## gas-phase dissociative ionization e⁻ + La(SiMe3)Cl2 → LaCl2⁺ + SiMe3 + 2 e⁻
PBE0-D3(BJ)//ωB97X-D3(BJ) results
remark: not checked against measurements
0 K thermochemical threshold energy: 8.19 eV

## w-GaN:In with In at 16.7% of cation sites, (0001) film, +2% biaxial strain, Ga₄₀In₈N₄₈ SQS cell, homogeneous polarization switching via the h-BN-like structure
HSE06 on r2SCAN+rVV10 geometries results
remark: not checked against measurements
ferroelectric switching energy barrier: 463.5 meV per formula unit

## a Si vacancy near the interface of HfSiO4 on Si(001), 4.6 Å into the Si from interface 1, the upper (001) face of Si against HfSiO4, at a site bonded to 4 Si
HSE results
remark: one site in one model; this method missed its lab check
a_iso (29Si, atom with the most spin, q = +1): -249.7 MHz

## WO₂Cl₂ on Si-terminated tetragonal WSi₂(112) with 14.5 preadsorbed Si atoms/nm², slab area 1.24 × 10⁻¹⁴ cm² per cell
RPBE//rev-vdW-DF2 results
remark: the same calculation in rev-vdW-DF2 missed its lab check on clean surfaces; the surface itself rearranges; it may split as it lands; the search may have missed a lower arrangement of the layer
E_ads − E_ads(clean surface), positive if weaker: 0.35 eV

## reaction of adsorbed MoCl₄ with adsorbed Si to form adsorbed MoCl₃ and adsorbed SiCl on the Si-terminated (110) facet of Mo₅Si₃
r2SCAN+rVV10//rev-vdW-DF2 results
remark: this method puts whole depositions too far uphill; a bond is so stretched that an adsorbate may be little more than its pieces
ΔE_r (each adsorbed species calculated separately): -1.28 eV

## Ag, Pt–vacancy pair moving on the Ag sublattice, path: the lowest for long-range travel
GGA-PBEsol results
remark: a rival form or path lies close; this method missed its lab check
minimum eigenvalue of ΔP_ij = P_ij(saddle) − ⟨P_ij(ground state)⟩, averaged over orientations, P being the elastic dipole tensor (positive for expansion): -0.9 eV
middle principal value of the elastic dipole difference between the transition state and the orientational average of the ground state, positive for expansion: 0.3 eV
largest principal value of the saddle-point elastic dipole tensor relative to the orientationally averaged ground-state dipole tensor (positive for lattice expansion): 6.8 eV

## reaction Al(CH3CH(CH2)CH3)2(Me-amd)* → Al(CH3CH(CH2)CH3)2* + Me-amd* on Al/Cu-terminated η2-CuAl(001) (axes b < c < a), Me-amd: N,N'-dimethylacetamidinate
r2SCAN+rVV10//rev-vdW-DF2 results
remark: the same calculation in rev-vdW-DF2 missed its lab check; no saddle, as the path falls straight to the products; the top lies below the separated reactants or products
barrier along the proposed path, relative to the adsorbed reactant: -0.08 eV
energy of the highest point on the proposed path relative to the gas-phase reactant: -2.17 eV

## amorphous In-Ga-Zn oxide (In:Ga:Zn = 10:1:1), O atom (bonded to 4 In; 3.96 Å from the defect) at an O vacancy holding one H (charge -1; as H on metal; the missing O was bonded to 4 In; nearest metals In at 2.0 Å, In at 2.0 Å, In at 2.5 Å, In at 2.5 Å and Zn at 3.4 Å)
r²SCAN results
remark: not checked against measurements; a learned potential made the glass; it may ionize in a larger cell; metals trap two of the electrons, and in HSE06 such forms are almost never as stable as charge +1; without the cell's charged background, about 0.2 eV higher per unit of positive charge; with the core hole its sign may differ
initial-state O 1s core-level shift (CLS) from the mean O binding energy in the defect-free film: -0.01 eV
change in the atom's initial-state O 1s binding energy on introducing the defect: -0.05 eV

## PtAl2 (space group Fm-3m), Au on Pt's site, rich limits set by the pure elements or spontaneous vacancies, ignoring other compounds
r²SCAN results
remark: not checked against measurements
Au impurity formation energy in the Pt-rich limit, referenced to bulk Au: 1.37 eV
Au impurity formation energy in the Al-rich limit, referenced to bulk Au: -1.53 eV

## metal-insulator-metal stack of monoclinic (010) ZrO₂ with (001) TiN electrodes and an additional oxygen dose of 5.5 × 10¹⁴ atoms/cm², added Mg atom (bonded to 5 O at 1.99 to 2.19 Å; 3.2 Å into the monoclinic ZrO2(010) from the electrode's outer plane) at Mg on Zr's site (3.2 Å into the monoclinic ZrO2(010) from the electrode's outer plane) in a stack
LAK ΔSCF on r2SCAN geometries results
remark: atoms' shifts narrowly missed their lab check; one small model of the interface; includes a wider rearrangement of the stack; the oxide's binding energies are probably too high
Fermi-level-referenced Mg 2p binding energy (calibrated with one measured line): 50.34 eV

## InGaZnO₄ in a low-density amorphous state at 5.53 g/cm³, O atom (neighbours Ga at 1.81 Å (which has 4 O), Zn at 2.11 Å (4 O), In at 2.24 Å (4 O), In at 2.49 Å (5 O); 2.14 Å from the defect) at an O vacancy (charge +2; the missing O was bonded to 2 In and 1 Ga; nearest metals In at 2.2 Å, Ga at 2.3 Å, In at 2.4 Å, In at 3.3 Å and Ga at 3.6 Å), broadened by 1 eV, energy scale aligned to the experimental peak of ZnO
r2SCAN with a full core hole results
remark: such values missed their lab check; a learned potential made the glass
O K-edge XAS peak position (5th of 5 peaks): 546.7 eV

## sapphire (Al₂O₃), O vacancy adjacent to Al-site Y, lowest-energy configuration for each charge state
r²SCAN results
remark: not checked against measurements
charge-state transition level (+/0) referenced to the VBM: 3.60 eV
pressure derivative of the (+1/0) level position above the valence-band maximum: -1 meV/GPa
pressure derivative of the (+1/0) level depth below the conduction-band minimum: 51 meV/GPa

## reaction MoO2(acac)2* → MoO(acac)2* + O* on Mo(321) precovered with 5.4 CH3 per nm², 1.67 nm² cell, acac: acetylacetonate
harmonic transition-state theory on RPBE//rev-vdW-DF2 results
remark: the layer rearranges into a higher form than its reference, and a lower one may exist; the barrier may be far too high, as the path may not begin at the reactant's lowest pose; the search may have missed a lower arrangement of the layer; may be too fast, as any rise to the separated fragments isn't counted
log10 of the rate constant of the forward reaction in s⁻¹ at 200 °C: 3.6
log10 of the rate constant of the forward reaction in s⁻¹ at 300 °C: 5.4
log10 of the rate constant of the forward reaction in s⁻¹ at 400 °C: 6.6

## cubic Y2O3 (space group Ia-3), Sn on Y's site, on the Y site with 6 O neighbours at a mean 2.28 Å, net spin 1 μB at charge -2 and 0 μB at charge -3
DD-r2SCAN results
remark: one charge is never the lowest (negative U)
generalized coordinate change ΔQ, charge states -2/-3: 2.15 amu^½ Å
maximum atomic displacement between charge states -2 and -3: 0.19 Å

## amorphous In-Ga oxide (In:Ga = 1:5), O atom (neighbours Ga at 1.88 Å (which has 5 O), Ga at 1.89 Å (5 O), Ga at 1.98 Å (4 O); 2.93 Å from the defect) at an O vacancy (charge 0; the missing O was bonded to 3 Ga; nearest metals Ga at 1.4 Å, Ga at 1.7 Å, Ga at 2.8 Å, Ga at 3.1 Å and Ga at 3.3 Å)
LAK ΔSCF on r2SCAN geometries results
remark: not checked against measurements; a learned potential made the glass; includes a lasting rearrangement of the glass
oxygen 1s core-level binding energy minus its mean value in the film without defects: -1.16 eV

## orthorhombic (Pca2_1) Hf₀.₅Zr₀.₅O₂(001) ferroelectric capacitor with W(110) electrodes at zero bias, 8 cation planes, ordered alloy film, bcc W strained in-plane to the film, monodomain with abrupt interfaces, P from cubic fluorite, top electrode's first atomic layer swapped entirely for Ti, down-polarized (away from the top interface)
RPBE on r2SCAN+rVV10 geometries results
remark: not checked against measurements
change of the top interface's conduction-band barrier relative to the unmodified interface: -0.37 eV